Computed values

With r2SCAN+rVV10, we obtain for the reaction O-Zr(NMe2)2(OH)* + H2O → O-Zr(NMe2)(OH)2* + HNMe2 (co-reactant's ligand exchange; following O-H* + Zr(NMe2)4 → O-Zr(NMe2)3* + HNMe2 and then O-Zr(NMe2)3* + H2O → O-Zr(NMe2)2(OH)* + HNMe2; the grafted Zr is bonded to one O and one OH of the surface) on α-cristobalite SiO2(101) with 4.9 single silanols per nm² (1.63 nm² cell) (remark: charges from the smooth valence density) a QTAIM charge on the reacting Zr atom at the transition state of 2.58 e, a QTAIM charge on the reacting N atom at the transition state of -1.30 e, a QTAIM charge on the reacting O atom at the transition state of -1.31 e and a QTAIM charge on the reacting H atom at the transition state of 0.57 e.